First-principles data

| formula | space group | case | functional | remark | emission linewidth at 300 K for electron capture by the 0 charge state [eV] |
|---|---|---|---|---|---|
| cubic GaAl$_3$P$_4$ | P$\bar{4}$3m | Fe$_{\mathrm{Ga}}$ center, an ordered alloy | DD-RSH-CAM | this method missed its lab check on levels | 0.24 |